DFT results

With HISS, we obtain for a regular Hf atom (as a self-trapping site) near the interface of HfO2/SiO2 on Si0.75Ge0.25(001) strained to Si (2.8 Å into the amorphous HfO2 from interface 3, the second interface of SiO2 with HfO2, at a site bonded to 5 O, Fermi level at the VBM of Si0.75Ge0.25) (remark: one site in one model; not checked against measurements) a formation energy from the neutral site as built, charge 0 of 0.00 eV.